1. bond scission in MoOBr* yielding MoBr* + O* on Si-terminated Mo3Si(110) after adsorption of an additional 17.7 Si atoms nm⁻², in-plane cell area 1.35 nm²: rev-vdW-DF2 (remark: this method missed its lab check on clean surfaces' barriers; the surface itself rearranges; an adsorbed state may be short-lived; the saddle has no imaginary mode on a rigid slab; the search may have missed a lower arrangement of the layer) reverse activation barrier from the separately adsorbed products 1.43 eV